DFT results

Compound, Case, Functional, Remark, ¹⁴N quadrupole coupling constant e²qQ/h [MHz]
β-silicon nitride, "Fe-on-Si substitution, charge 0, spin 2, about Cs symmetry, nucleus: N with 2 Si at 1.73 to 1.74 Å and 1 Fe at 1.81 Å, 1.81 Å from the atom with the most spin", PBEsol on HSE06 geometries, "the ground state is unsure; the sign means little, as η is near 1", 2.16